* ScTi5In6 (Immm): DFT-r2SCAN mean Sc Bader volume 12.6 Å3, mean Ti Bader volume 14.3 Å3, mean In Bader volume 25.5 Å3
* Mg4Pt2Ag (R-3m, No. 166): DFT-r2SCAN density of states at the Fermi level with spin-orbit coupling 0.32 per eV per atom
* Rb4Hg3F10 (I4/mmm, No. 139): DFT-r2SCAN ratio of bulk modulus to shear modulus 3.56, longitudinal speed of sound 3.39 km s⁻¹, shear sound velocity 1.53 km s⁻¹, average speed of sound 1.73 km s⁻¹, θ_Debye 192 K, amorphous limit of the lattice thermal conductivity 0.50 W/m-K
* CoNi6Zn (P4/mmm, No. 123): DFT-r2SCAN plasma frequency ωp 5.47 eV, square root of the mean-square Fermi velocity 4.25 ×10⁵ m/s, bulk resistivity × electron mean free path 9.18 ×10⁻¹⁶ Ω m², lowest Drude plasma frequency 4.97 eV, max. plasma freq. 5.70 eV, resistivity scaling figure of merit ρλ for the best axis 8.17 ×10⁻¹⁶ Ω m²
* CaAuZn11 (C2/m, No. 12): DFT-r2SCAN shear modulus of elasticity 36.4 GPa, E 95.7 GPa, Poisson's ratio 0.32, mass per unit volume 7.76 g/cm3, bulk modulus B 86.1 GPa, universal anisotropy index A^U 0.45
* BaSrAl (I4mm, No. 107): DFT-r2SCAN average Ba Bader charge 0.84 e, average Sr Bader charge 1.01 e, average Al Bader charge -1.85 e
* Sc4GaGeC2 (P-6m2, No. 187): DFT-r2SCAN distance between the nearest scandium and carbon atoms 2.27 Å, distance between the nearest scandium and germanium atoms 2.98 Å, distance between the nearest scandium and gallium atoms 3.07 Å
* MnGeO (P1): DFT-r2SCAN Mn 3d partial density of states at the Fermi level per eV per Mn atom 0.25, Ge 4s partial density of states at the Fermi level per eV per Ge atom 0.060, Ge 4p partial density of states at the Fermi level per eV per Ge atom 0.36, O 2p partial density of states at the Fermi level per eV per O atom 0.099
* BaLuCo4O7 (Pna2_1, No. 33): r2SCAN+U absolute value of the nuclear quadrupole coupling constant of lutetium 645 MHz, highest-frequency Lu NQR line 124 MHz
* SrPt2GeSi (P4/nmm, No. 129): DFT-r2SCAN (remark: metallic, and in good metals electrons carry most of the heat) ratio of bulk modulus to shear modulus 3.57, longitudinal speed of sound 3.91 km s⁻¹, shear sound velocity 1.77 km s⁻¹, average speed of sound 1.99 km s⁻¹, θ_Debye 222 K, amorphous limit of the lattice thermal conductivity 0.58 W/m-K
* Rb3TaTe2Se2 (Fmm2): r2SCAN+rVV10 shifted to the HSE06 gap calculated E_onset − Eg 0.03 eV, threshold energy for direct absorption of 10 per micrometer 2.86 eV, linear absorption coefficient (direct transitions, 589 nm) 0.00 per μm, ideal solar cell efficiency η (thickness L = 0.5 μm, direct absorption) 13.5 %
* Ca5LaGa6 (Cmmm, No. 65): DFT-r2SCAN Im ε_inter at ħω = 3 eV 8.8, Im ε_inter at ħω = 5 eV 4.3
* Na2AgPdF6 (P1, No. 1): DFT-r2SCAN distance between the nearest palladium and fluorine atoms 1.98 Å, distance between the nearest sodium and fluorine atoms 2.22 Å, distance between the nearest silver and fluorine atoms 2.24 Å
* Bi2ZnF11 (Ibam, No. 72): DFT-r2SCAN CIELAB lightness L* 32, redness (a*) -6, CIELAB yellow-blue coordinate b* -8, C*ab 10
* CsBaMnO4 (Pnma, No. 62): DFT-HSE06 calculated energy band gap 3.46 eV
* TaNb6Mo2 (C2/m): DFT-r2SCAN calculated Eg^SOC 0.00 eV
* C14H7F4NO (P-1, No. 2): r2SCAN+rVV10 shifted to the HSE06 gap long-wavelength refractive index 1.95, optical dielectric constant 3.79, 589 nm refractive index 2.10, long-wavelength birefringence 0.835, optical anisotropy Δn (589 nm) 1.068, νd 5.3
* La2IrAgAu (P4/nmm, No. 129): DFT-r2SCAN width of the hyperbolic region 0.00 eV, average interband contribution to Im(ε) in the 800–2500 nm range 27
* Mn5NiRh4 (P4/mmm, No. 123): DFT-r2SCAN Im ε_inter at ħω = 3 eV 13, Im ε_inter at ħω = 5 eV 9.9
* Li4Rh2TlIn (P-4m2, No. 115): DFT-r2SCAN In 5s PDOS per atom integrated over occupied states 1.3, barycentre of the filled part of the In 5s band referenced to the Fermi energy -5.98 eV, In 5p PDOS per atom integrated over occupied states 2.4, barycentre of the filled part of the In 5p band referenced to the Fermi energy -2.45 eV
* ordered Sr1.5Ca0.5CuO3 (Cm, No. 8): r2SCAN+U average Sr Bader charge 1.55 e, average Ca Bader charge 1.57 e, average Cu Bader charge 0.95 e, average O Bader charge -1.36 e
* TaRhGe (Pnma): DFT-HSE06 calculated Eg^SOC 0.00 eV
* Rb3CeSb2Te6 (C2/m, No. 12): r2SCAN+rVV10 density of states effective mass for electrons 3.1 m0, 300 K effective density of conduction-band states NC 1.4e+20 cm⁻³, splitting between the lowest CB and the next like-spin CB 0.00 eV, absolute energy difference between the majority- and minority-spin conduction band edges 0.07 eV, m*_DOS,h 19 m0, Nv at room temperature 2.1e+21 cm⁻³
* hcp Ho: DFT-r2SCAN average Ho Bader charge 0.01 e
* V12Pt3Ga (Pmmm, No. 47): DFT-r2SCAN shortest V–V distance 2.34 Å, distance between the nearest vanadium and gallium atoms 2.66 Å, distance between the nearest vanadium and platinum atoms 2.66 Å
* AgAu2F8 (C2): DFT-HSE06 calculated energy band gap 1.35 eV
* Pd6SnB2 (C2/m): DFT-r2SCAN Pd 4d partial density of states at the Fermi level per eV per Pd atom 0.20, Sn 5s partial density of states at the Fermi level per eV per Sn atom 0.10, Sn 5p partial density of states at the Fermi level per eV per Sn atom 0.36, B 2p partial density of states at the Fermi level per eV per B atom 0.23
* Hf2ON2 (P1, No. 1): DFT-r2SCAN hole effective mass at 15° from the normal to the ab plane 1.6 m0, hole eff. mass (14° from [1−10]) 2.1 m0, hole eff. mass (4° from [110]) 5.8 m0
* ScHfPSe (R3m, No. 160): DFT-r2SCAN Im ε_inter at ħω = 3 eV 8.7, Im ε_inter at ħω = 5 eV 9.2
* Li4UTi3S8 (R-3m, No. 166): DFT-r2SCAN abs(m_spin) on U (SOC) 1.76 μ_B, abs(m_spin) on Ti (SOC) 0.99 μ_B
* Ba2Pd6AuBi (R-3, No. 148): DFT-HSE06 calculated Eg^SOC 0.00 eV
* Gd2(C2O4)(HPO3)2·4H2O (P-1): DFT-r2SCAN band-gap shift per unit pressure 11.7 meV/GPa, calculated volume deformation potential of the band gap aV -0.44 eV, calculated volume deformation potential of the minimum direct band gap 0.20 eV, normalized volume derivative of the magnetic moment, (V/M)(dM/dV) 0.00, bulk modulus B 37.6 GPa